Simulation summary

According to PET-MAD-S 1.6 (machine-learned potential), Y2F3Cl3 (P-6m2) has a lowest optical phonon at the zone centre (negative if imaginary) of -149.4 cm⁻¹.
According to GGA-PBE, B20 iron monosilicide has a lowest optical phonon at the zone centre (negative if imaginary) of 205.8 cm⁻¹.
At the GGA-PBE level, LiGa2 (P6/mmm) shows a lowest optical phonon at the zone centre (negative if imaginary) of 81.57 cm⁻¹.
According to PET-OMat-S+D3(BJ) (machine-learned potential), HfZrSe4 (C2/m) (+4.5% shear strain between [010] and [001]) has a lowest optical phonon at the zone centre (negative if imaginary) of 61.09 cm⁻¹.
At the GGA-PBEsol level, wurtzite indium(III) antimonide (biaxially strained by +1% in the (0001) plane) shows a lowest optical phonon at the zone centre (negative if imaginary) of 27.67 cm⁻¹.
At the optB88-vdW level, indium(III) phosphide (-2.25% strain along [110], no Poisson relaxation) shows a lowest optical phonon at the zone centre (negative if imaginary) of 292.5 cm⁻¹.
At the PET-OMat-S (machine-learned potential) level, TiVO4 (I-4m2) shows a lowest optical phonon at the zone centre (negative if imaginary) of 89.87 cm⁻¹.
At the RPBE level, Heusler Ni2ZnGe (pressurized to 6 GPa) shows a lowest optical phonon at the zone centre (negative if imaginary) of 134.2 cm⁻¹.